Calculated properties

gallium telluride (Ga₇Te₁₀) (#155) / G₀W₀@r2SCAN / calculated fundamental band gap from G₀W₀: 1.82 eV